MgHgBeS3 (space group P3m1), (11-20) surface, 3.9 Å film | PBEsol | surface energy γ 0.24 J/m2
CaZnIn5 (space group P4/mmm, #123), gallium-for-indium substitution (12-fold site), 1 in 20 | r2SCAN | DOS near EF (about ±0.4 eV) 0.401 states/eV per atom
SnSiGe2 (space group Pmc21, #26), neutral germanium-on-silicon antisite (site 2 of 2), 32-atom cell | r2SCAN50 | calculated largest gap near EF 2.163 eV | calculated energy gap between occupied and unoccupied states 2.163 eV
MnGa6 (space group Cmcm, #63) | PBEsol+DMFT | maximum long-time d-shell magnetic moment in the paramagnetic phase 0.328 μ_B | largest unscreened (instantaneous) d-shell local moment 2.014 μ_B
Pd3PtGe2 (001) (space group C2/c, #15), 3.8 Å film | r2SCAN | E_vac − EF 4.75 eV
Li9SbAs2 (space group Immm) | PBEsol | directionally averaged hole effective mass (harmonic mean) 0.319 mₑ | Hill-averaged shear modulus GH 31.11 GPa | Young's modulus (Voigt–Reuss–Hill average) 73.10 GPa | Γ-point frequency of the computational cell's topmost phonon branch 457.6 1/cm | alloy formation enthalpy from the Fm-3m parent compounds Li3Sb and Li3As 7.715 meV per atom | Poisson's ratio (Voigt–Reuss–Hill average) 0.175
BaAuO2 (space group P63/mmc), S substituting for O, 1 in 16 | TM | substitution energy 1.45 eV
Ba2SrCa (space group F-43m), (110) surface, 13.3 Å film | r2SCAN+SOC | E_vac − EF 2.54 eV
In5Ga3Se8 (space group Pm, #6), sulfur-for-selenium substitution (site 8 of 8), 1 in 16 | r2SCAN+D3(BJ) | unit-cell parameter a 6.775 Å | unit-cell parameter b 3.905 Å | c 16.59 Å | ⟨d⟩ from the doped site to its 3 NNs 2.520 Å | lattice volume change on a per-atom basis -0.680 %
Co7Cu (space group Fm-3m, #225), neutral cobalt-on-copper antisite, 32-atom cell, Cu-rich | r2SCAN | energy of formation -0.74 eV
Ca3InGa (space group Cmcm, #63) | r2SCAN | volume 29.7 Å3/atom
Zr6CN2 (10-10) (space group P-31m, #162), 9.8 Å film | SOGGA | DOS near EF (about ±0.2 eV) 0.985 states/eV per atom